DFT results

We ran RPBE//r²SCAN+rVV10 on the reaction Br(surface) + 1/2 F2(g) → F(surface) + 1/2 Br2(g) on Si(100)-(2×1), with one Br on each dimer atom, after replacing 3.4 Br per nm² by F (1.18 nm² cell) (remark: r2SCAN+rVV10 missed its lab check on metals) and found that its avg. reaction energy, zero to current coverage is -2.56 eV. When the reaction 1/2 Br2(g) → Br(surface) on initially bare InP(110), after adsorbing 5.4 Br per nm² (1.47 nm² cell) is calculated with (RPA+rSE)@PBEsol//r²SCAN+rVV10 (remark: r2SCAN+rVV10 missed its lab check on metals; a rebuilt layer, which a real surface needn't reach), the avg. reaction energy, zero to current coverage is -1.69 eV. We ran r²SCAN+rVV10 on the reaction O(surface) + 1/2 S2(g) → S(surface) + 1/2 O2(g) on rearranged form of bare monoclinic ZrO2(001), after replacing 8.4 O per nm² by S (periodic surface cell, 1.07 nm² in area) (remark: not checked against measurements; a rebuilt layer, which a real surface needn't reach) and found that its avg. reaction energy, zero to current coverage is 1.84 eV. When the reaction O(surface) + 2 HF(g) → 2 F(surface) + H2O(g) on structurally rearranged fluorine-bearing amorphous Al2O3 with 5.4 oxygen atoms per square nanometer each replaced by 2 F (periodic surface cell, 1.11 nm² in area) is calculated with RPBE//r²SCAN+rVV10 (remark: not checked against measurements; a rebuilt layer, which a real surface needn't reach; one patch of a glass that a learned potential made), the avg. reaction energy, zero to current coverage is -1.10 eV and the mean energy change of the reaction on going from 3.6 nm⁻² to this coverage is -1.45 eV. When the reaction HF(g) → HF(surface, split or whole) on initially bare rutile SnO2(110) surface at HF coverage of 4.7 nm⁻² (periodic surface cell, 1.29 nm² in area) is calculated with r²SCAN+rVV10 (remark: not checked against measurements; sensitive to the slab's thickness), the avg. reaction energy, zero to current coverage is -2.12 eV and the mean energy change of the reaction on going from 3.1 nm⁻² to this coverage is -1.94 eV. We ran r²SCAN+rVV10 on the reaction 1/2 H2(g) → H(surface) on H/GaN(10-10) with 18.3 H atoms nm⁻² adsorbed on the originally clean surface (periodic surface cell, 0.99 nm² in area) (remark: not checked against measurements; a rebuilt layer, which a real surface needn't reach) and found that its avg. reaction energy, zero to current coverage is -0.57 eV and its mean energy change of the reaction on going from 12.2 nm⁻² to this coverage is 0.19 eV. We ran RPBE//r²SCAN+rVV10 on the reaction O(surface) + F2(g) → 2 F(surface) + 1/2 O2(g) on initially clean TiO2-ended tetragonal SrTiO3(001) slab in which 0.8 O nm⁻² have each been replaced by 2 F (periodic surface cell, 1.21 nm² in area) (remark: not checked against measurements) and found that its avg. reaction energy, zero to current coverage is -5.21 eV. We ran rev-vdW-DF2//r²SCAN+rVV10 on the reaction HCl(g) → Cl(surface) + 1/2 H2(g) on Cl/In0.5Ga0.5As(110) with 11.0 Cl atoms nm⁻² adsorbed on the originally clean surface (periodic surface cell, 1.46 nm² in area) (remark: r2SCAN+rVV10 missed its lab check on metals; a rebuilt layer, which a real surface needn't reach; the alloy is an ordered stand-in) and found that its avg. reaction energy, zero to current coverage is -0.70 eV. When the reaction O(g) → O(surface) on diamond(100)-(2×1), with one H on each dimer atom, after adsorbing 15.8 O per nm² (periodic surface cell, 1.01 nm² in area) is calculated with r²SCAN+rVV10 (remark: this method missed its lab check on metals), the avg. reaction energy, zero to current coverage is -4.54 eV. We ran RPBE//r²SCAN+rVV10 on the reaction 1/2 N2(g) → N(surface) on N-covered Ag(111) at a coverage of 1.2 N atoms/nm², starting from the clean surface (periodic surface cell, 0.86 nm² in area) (remark: r2SCAN+rVV10 missed its lab check) and found that its avg. reaction energy, zero to current coverage is 3.32 eV. When the reaction 1/2 N2(g) → N(surface) on N-covered Ir(100) at a coverage of 3.4 N atoms/nm², starting from the clean surface (periodic surface cell, 1.18 nm² in area) is calculated with rev-vdW-DF2//r²SCAN+rVV10 (remark: r2SCAN+rVV10 missed its lab check; a rebuilt layer, which a real surface needn't reach), the avg. reaction energy, zero to current coverage is -0.28 eV and the mean energy change of the reaction on going from 0.9 nm⁻² to this coverage is -0.30 eV. When the reaction 1/2 I2(g) → I(surface) on I-covered Al(100) at a coverage of 12.6 I atoms/nm², starting from the clean surface (periodic surface cell, 1.27 nm² in area) is calculated with r²SCAN+rVV10 (remark: this method missed its lab check; a lower structure may exist; a rebuilt layer, which a real surface needn't reach), the avg. reaction energy, zero to current coverage is -1.30 eV and the mean energy change of the reaction on going from 9.4 nm⁻² to this coverage is -0.84 eV. When the reaction I(g) → I(surface) on I-covered W(110) at a coverage of 4.7 I atoms/nm², starting from the clean surface (periodic surface cell, 0.85 nm² in area) is calculated with rev-vdW-DF2//r²SCAN+rVV10 (remark: r2SCAN+rVV10 missed its lab check), the avg. reaction energy, zero to current coverage is -3.60 eV. We ran r²SCAN+rVV10 on the reaction HCl(g) → Cl(surface) + 1/2 H2(g) on Cl-covered Ta(110) at a coverage of 19.6 Cl atoms/nm², starting from the clean surface (periodic surface cell, 0.92 nm² in area) (remark: this method missed its lab check; a rebuilt layer, which a real surface needn't reach) and found that its avg. reaction energy, zero to current coverage is -1.37 eV. We ran r²SCAN+rVV10 on the reaction HCl(g) → HCl(surface, split or whole) on initially bare Cu2O(111) surface at HCl coverage of 9.7 nm⁻² (periodic surface cell, 1.24 nm² in area) (remark: not checked against measurements; a rebuilt layer, which a real surface needn't reach) and found that its avg. reaction energy, zero to current coverage is -1.42 eV and its mean energy change of the reaction on going from 7.3 nm⁻² to this coverage is -1.00 eV. When the reaction 1/2 O2(g) → O(surface) on initially bare Rh(111), after adsorbing 8.0 O per nm² (0.75 nm² cell) is calculated with r²SCAN+rVV10 (remark: this method missed its lab check; r2SCAN+rVV10's magnetism here may be an artefact), the avg. reaction energy, zero to current coverage is -2.00 eV and the mean energy change of the reaction on going from 5.4 nm⁻² to this coverage is -1.68 eV. When the reaction H(surface) + 1/2 Cl2(g) → Cl(surface) + 1/2 H2(g) on H-terminated 4H-SiC(000-1) (one H per top C) with 3.1 H per nm² replaced by Cl (periodic surface cell, 0.98 nm² in area) is calculated with rev-vdW-DF2//r²SCAN+rVV10 (remark: r2SCAN+rVV10 missed its lab check on metals; on the hexagonally stacked one of this polytype's two terraces), the avg. reaction energy, zero to current coverage is -0.26 eV. When the reaction 1/2 F2(g) → F(surface) on F-covered Nb(110) at a coverage of 3.3 F atoms/nm², starting from the clean surface (periodic surface cell, 0.92 nm² in area) is calculated with rev-vdW-DF2//r²SCAN+rVV10 (remark: r2SCAN+rVV10 missed its lab check), the avg. reaction energy, zero to current coverage is -4.77 eV and the mean energy change of the reaction on going from 1.1 nm⁻² to this coverage is -4.81 eV. When the reaction H(surface) + HCl(g) → Cl(surface) + H2(g) on Ge(110), with one H on each top Ge atom, after replacing 6.6 H per nm² by Cl (1.36 nm² cell) is calculated with rev-vdW-DF2//r²SCAN+rVV10 (remark: r2SCAN+rVV10 missed its lab check on metals), the avg. reaction energy, zero to current coverage is -0.59 eV and the mean energy change of the reaction on going from 4.4 nm⁻² to this coverage is -0.35 eV. When the reaction 1/2 Cl2(g) → Cl(surface) on Cl-covered Au(100) at a coverage of 17.8 Cl atoms/nm², starting from the clean surface (periodic surface cell, 1.34 nm² in area) is calculated with rev-vdW-DF2//r²SCAN+rVV10 (remark: r2SCAN+rVV10 missed its lab check; a lower structure may exist; a rebuilt layer, which a real surface needn't reach), the avg. reaction energy, zero to current coverage is -0.69 eV and the mean energy change of the reaction on going from 11.9 nm⁻² to this coverage is -0.39 eV. We ran HSE06//r²SCAN+rVV10 on the reaction HCl(g) → HCl(surface, split or whole) on initially bare a-HfO2 with 7.5 HCl adsorbed per nm² (periodic surface cell, 1.20 nm² in area) (remark: not checked against measurements; a rebuilt layer, which a real surface needn't reach; one patch of a glass that a learned potential made) and found that its mean energy change of the reaction on going from 5.0 nm⁻² to this coverage is -0.65 eV. We ran RPBE//r²SCAN+rVV10 on the reaction F(g) → F(surface) on C54-type TiSi2(001), clean and reconstructed, after F adsorption at 7.7 nm⁻² (periodic surface cell, 1.57 nm² in area) (remark: not checked against measurements; a rebuilt layer, which a real surface needn't reach) and found that its avg. reaction energy, zero to current coverage is -4.85 eV. When the reaction S(g) → S(surface) on S/ZrN(100) with 7.2 S atoms nm⁻² adsorbed on the originally clean surface (periodic surface cell, 0.84 nm² in area) is calculated with rev-vdW-DF2//r²SCAN+rVV10 (remark: not checked against measurements; a rebuilt layer, which a real surface needn't reach; the slab may be too thin), the avg. reaction energy, zero to current coverage is -4.69 eV. We ran r²SCAN+rVV10 on the reaction N(surface) + 3/2 Br2(g) → 3 Br(surface) + 1/2 N2(g) on restructured clean β-Si3N4(0001) after N-to-Br exchange of 2.0 N nm⁻² at 3 Br per N removed (periodic surface cell, 1.50 nm² in area) (remark: not checked against measurements; a rebuilt layer, which a real surface needn't reach; its edge-sharing tetrahedra may be unusually reactive) and found that its avg. reaction energy, zero to current coverage is -8.00 eV.